Calculated properties

CrB-type PrGa by r2SCAN -> elastic stiffness constant C$_{11}$ 92.5 GPa, elastic stiffness constant C$_{12}$ 39.9 GPa, elastic stiffness constant C$_{13}$ 35.6 GPa, elastic stiffness constant C$_{22}$ 90.6 GPa, elastic stiffness constant C$_{23}$ 33.9 GPa, elastic stiffness constant C$_{33}$ 101 GPa
Sc3Zn4Ga2 in C2/m by r2SCAN -> elastic stiffness constant C$_{44}$ 72.0 GPa, elastic stiffness constant C$_{55}$ 54.4 GPa, elastic stiffness constant C$_{66}$ 73.3 GPa, elastic stiffness constant C$_{15}$ -19.0 GPa, elastic stiffness constant C$_{25}$ 2.5 GPa, elastic stiffness constant C$_{35}$ -17.7 GPa
cesium potassium cadmium antimonide CsKCd$_2$Sb$_2$ in P$\bar{3}$m1, trigonal by r2SCAN+rVV10 -> elastic stiffness constant C$_{11}$ 74.3 GPa, elastic stiffness constant C$_{12}$ 26.2 GPa, elastic stiffness constant C$_{13}$ 9.9 GPa, elastic stiffness constant C$_{33}$ 24.1 GPa, elastic stiffness constant C$_{44}$ 12.9 GPa, elastic stiffness constant C$_{14}$ 2.4 GPa
NaAlSiO4 in Pca21 by r2SCAN -> elastic stiffness constant C$_{11}$ 102 GPa, elastic stiffness constant C$_{12}$ 38.2 GPa, elastic stiffness constant C$_{13}$ 33.9 GPa, elastic stiffness constant C$_{22}$ 111 GPa, elastic stiffness constant C$_{23}$ 43.9 GPa, elastic stiffness constant C$_{33}$ 99.6 GPa
P$_3$N$_3$Br$_3$F$_3$ in Cmc2$_1$, orthorhombic by r2SCAN+rVV10 -> elastic stiffness constant C$_{44}$ 3.4 GPa, elastic stiffness constant C$_{55}$ 8.5 GPa, elastic stiffness constant C$_{66}$ 10.2 GPa
lanthanum palladium germanide LaPdGe$_3$ in I4mm, tetragonal by r2SCAN -> elastic stiffness constant C$_{11}$ 145 GPa, elastic stiffness constant C$_{12}$ 74.8 GPa, elastic stiffness constant C$_{13}$ 71.2 GPa, elastic stiffness constant C$_{33}$ 145 GPa, elastic stiffness constant C$_{44}$ 45.0 GPa, elastic stiffness constant C$_{66}$ 38.7 GPa
titanium aluminum carbide Ti$_8$AlC$_4$ in I4/m, tetragonal by r2SCAN -> elastic stiffness constant C$_{16}$ 33.5 GPa
TaPt$_3$ intermetallic in P2$_1$/m, monoclinic by r2SCAN -> elastic stiffness constant C$_{46}$ -11.8 GPa
YAgAl$_3$ intermetallic in I$\bar{4}$m2, tetragonal by r2SCAN -> elastic stiffness constant C$_{11}$ 136 GPa, elastic stiffness constant C$_{12}$ 49.2 GPa, elastic stiffness constant C$_{13}$ 58.9 GPa, elastic stiffness constant C$_{33}$ 163 GPa, elastic stiffness constant C$_{44}$ 57.5 GPa, elastic stiffness constant C$_{66}$ 49.8 GPa
lanthanum silver silicide La$_3$Ag$_4$Si$_4$ in Immm, orthorhombic by r2SCAN -> elastic stiffness constant C$_{11}$ 134 GPa, elastic stiffness constant C$_{12}$ 46.9 GPa, elastic stiffness constant C$_{13}$ 59.4 GPa, elastic stiffness constant C$_{22}$ 160 GPa, elastic stiffness constant C$_{23}$ 67.4 GPa, elastic stiffness constant C$_{33}$ 146 GPa
silver gold selenide AgAuSe$_4$ in P2/c, monoclinic by r2SCAN -> elastic stiffness constant C$_{11}$ 69.6 GPa, elastic stiffness constant C$_{12}$ 28.2 GPa, elastic stiffness constant C$_{13}$ 30.2 GPa, elastic stiffness constant C$_{22}$ 38.8 GPa, elastic stiffness constant C$_{23}$ 24.7 GPa, elastic stiffness constant C$_{33}$ 83.3 GPa
PdAgZn$_2$ intermetallic in P4/mmm, tetragonal by r2SCAN -> elastic stiffness constant C$_{11}$ 135 GPa, elastic stiffness constant C$_{12}$ 126 GPa, elastic stiffness constant C$_{13}$ 123 GPa, elastic stiffness constant C$_{33}$ 130 GPa, elastic stiffness constant C$_{44}$ 68.6 GPa, elastic stiffness constant C$_{66}$ 69.5 GPa